Computed values

formula & space group & method & remark & lowest optical phonon at the zone centre (negative if imaginary) [cm⁻¹] \\
\hline
Sc6Rh5Ge & Immm & PET-MAD-S 1.6 (machine-learned potential) & - & 86.47 \\
Pd8AuSn2 & Immm & MACE-MPA-0 (machine-learned potential) & - & 55.32 \\
Ba2AuCu intermetallic & R3m & DFT-PBEsol & - & 48.96 \\
vanadyl molybdate & Cm & MACE-MPA-0 (machine-learned potential) & - & 66.07 \\
Pt4Ni3Sn intermetallic & I4/mmm & DFT-r2SCAN & doubtful & -216.4 \\
ordered GaP0.2As0.6Sb0.2 & Imm2 & DFT-PBEsol & - & 49.55 \\
Fe2PtNi intermetallic & I4/mmm & EAM (force field) & - & 137.8 \\
NiCuZnAl intermetallic & F-43m & PET-OMat-S (machine-learned potential) & - & 147.9 \\
NbTi2Sn2S10 & C2/m & rVV10 & - & -82.98 \\
Ag2 S3 Sb1 & Imm2 & PET-MAD-S 1.6 (machine-learned potential) & - & 39.79 \\
Mo2RuCu & P4mm & DFT-PBEsol & - & 91.20 \\
AgCu9 & P4/m & EAM (force field) & - & 107.0 \\
BaPdCuSb2 (barium palladium copper antimonide) & P4/nmm & DFT-PBEsol & - & 23.24 \\
InRhF6 (indium rhodium fluoride) & C2/m & PET-MAD-S 1.6+D3(BJ) (machine-learned potential) & - & 84.23 \\
C1 Cr1 N2 Ti2 & Immm & MACE-MPA-0 (machine-learned potential) & - & 161.8 \\
As2 Si1 Sr1 & I-42d & PET-OMAD-S (machine-learned potential) & - & 48.55 \\
SrTiSb2 (strontium titanium antimonide) & R-3m & DFT-PBEsol & - & 108.9 \\
CaLa2ThN4 & I4/mmm & PET-OMat-S (machine-learned potential) & - & 86.67 \\
Mg2CdZn2S5 & I-4m2 & DFT-PBEsol & - & 45.66 \\
Ag3GaAl2 & Pmmn & PET-OMAD-S (machine-learned potential) & - & 51.84 \\
Ni2AgCuAl6 intermetallic & P3m1 & DFT-PBEsol & - & 85.76 \\
InAlSe3 (indium aluminum selenide) & R3m & r²SCAN+D3(BJ) & - & 37.23 \\
SrAgIn2 intermetallic & R-3m & DFT-PBEsol & - & 47.67 \\
Cs2PdTe2 (cesium palladium telluride) & Immm & DFT-PBEsol & - & 36.53 \\